Q: What does DFT-r2SCAN give for Yb (Im-3m)?
A: The avg. Bader charge (Yb) is 0.00 e.

Task: estimate the r²SCAN+rVV10 result for Li₄Eu₃Bi₄ (Immm).
Answer: avg. Bader charge (Li) 0.85 e, avg. Bader charge (Eu) 1.28 e and avg. Bader charge (Bi) -1.81 e

Q: What does r²SCAN+rVV10 give for KBaAg₂Te₄ (I4mm)?
A: The avg. Bader charge (K) is 0.79 e, the avg. Bader charge (Ag) is 0.11 e, the avg. Bader charge (Ba) is 1.34 e and the avg. Bader charge (Te) is -0.59 e.

Q: What does DFT-r2SCAN give for Mg₂Pt₃Al (Cmmm)?
A: The avg. Bader charge (Mg) is 1.62 e, the avg. Bader charge (Pt) is -1.80 e and the avg. Bader charge (Al) is 2.14 e.

Q: What does DFT-r2SCAN give for Ta2NiP (Amm2)?
A: The avg. Bader charge (Ta) is 1.15 e, the avg. Bader charge (Ni) is -0.88 e and the avg. Bader charge (P) is -1.42 e.

Task: estimate the DFT-r2SCAN result for AgAu₆Ga (P4/mmm).
Answer: avg. Bader charge (Ag) 0.28 e, avg. Bader charge (Au) -0.17 e and avg. Bader charge (Ga) 0.73 e

Task: estimate the DFT-r2SCAN result for KNaSiF6 (Pnma).
Answer: avg. Bader charge (K) 0.92 e, avg. Bader charge (Na) 0.92 e, avg. Bader charge (Si) 3.41 e and avg. Bader charge (F) -0.88 e

Q: What does DFT-r2SCAN give for PdPt₄Au₂ (Cmmm)?
A: The avg. Bader charge (Pd) is 0.14 e, the avg. Bader charge (Pt) is -0.04 e and the avg. Bader charge (Au) is 0.02 e.

Task: estimate the r²SCAN+rVV10 result for C₂H₃AgN₃O₄Re (P-1).
Answer: avg. Bader charge (Ag) 0.68 e, avg. Bader charge (Re) 2.90 e, avg. Bader charge (C) 1.10 e, avg. Bader charge (O) -0.95 e, avg. Bader charge (N) -0.98 e and avg. Bader charge (H) 0.32 e

Task: estimate the DFT-r2SCAN result for Ba₂CuIn₄Ga₃ (P-4m2).
Answer: avg. Bader charge (Ba) 1.23 e, avg. Bader charge (Cu) -0.40 e, avg. Bader charge (In) -0.18 e and avg. Bader charge (Ga) -0.45 e

Q: What does DFT-r2SCAN give for Ni₃IrGe₄ (Pm)?
A: The avg. Bader charge (Ni) is -0.11 e, the avg. Bader charge (Ir) is -0.78 e and the avg. Bader charge (Ge) is 0.28 e.

Task: estimate the DFT-r2SCAN result for La₄MgZn₂Ga (R-3m).
Answer: avg. Bader charge (La) 1.03 e, avg. Bader charge (Mg) -0.01 e, avg. Bader charge (Zn) -1.28 e and avg. Bader charge (Ga) -1.56 e

Task: estimate the r²SCAN+rVV10 result for (NH4)2MoS4 (Pnma).
Answer: avg. Bader charge (N) -1.15 e, avg. Bader charge (H) 0.48 e, avg. Bader charge (Mo) 1.62 e and avg. Bader charge (S) -0.80 e

Task: estimate the DFT-r2SCAN result for ScZr₂N₃ (P-3m1).
Answer: avg. Bader charge (Sc) 1.81 e, avg. Bader charge (Zr) 2.02 e and avg. Bader charge (N) -1.95 e

Task: estimate the DFT-r2SCAN result for LiBa₂Fe₂N₃ (C2/c).
Answer: avg. Bader charge (Li) 0.86 e, avg. Bader charge (Ba) 1.34 e, avg. Bader charge (Fe) 0.69 e and avg. Bader charge (N) -1.64 e

Task: estimate the r²SCAN+rVV10 result for Ba(OH)I (Pnma).
Answer: avg. Bader charge (Ba) 1.57 e, avg. Bader charge (O) -1.33 e, avg. Bader charge (H) 0.53 e and avg. Bader charge (I) -0.77 e